Compound  Symmetry  Case  Method  Result
CdZnAl<sub>4</sub>O<sub>8</sub>  F-43m  -  MACE-MPA-0+D3(BJ) (machine-learned potential)  volume 10.1 Å3/atom
CdMn<sub>3</sub>Se<sub>4</sub>  P3m1  +1.6% equibiaxial strain in (0001)  optB86b-vdW+U  calculated energy band gap 0.75 eV